crystal & case & method & remark & trap energy E_T − E_V for the +1/0 transition, referenced to the Si valence band [eV] \\
\hline
interfacial Si vacancy (V_Si) at SiO2/Si(001), model 3 & d = 0.6 Å into Si from interface 2, site coordinated by 2 O and 2 Si atoms & HISS & one site in one model; includes a wider rearrangement of the stack; not converged with the cell's size; the same calculation in HSE06 missed its lab check & 0.43 \\
N vacancy with added 2 H near the interface of Si3N4 on Si(001) & Si side of interface 1, d = 0.1 Å & r²SCAN & one site in one model; the same calculation in HSE06 missed its lab check & 0.22 \\